{"formula": "HfNi2Si2", "sg": "I4/mmm", "xc": "optB88-vdW", "DOS near EF (about ±0.2 eV) [states/eV per atom]": 0.518}
{"formula": "AgZnVO4", "sg": "I-4", "case": "-0.8% biaxial strain in the (100) plane", "xc": "HSE06", "remark": "without LO-TO splitting", "top zone-centre optical mode [cm-1]": 891}
{"formula": "SrLiBi", "sg": "P6̄m2, no. 187", "xc": "PBEsol", "V/N [Å³ per atom]": 29.4}
{"formula": "Hf2Sn", "sg": "Cmmm", "xc": "r²SCAN+rVV10", "E_f [eV per atom]": -0.36}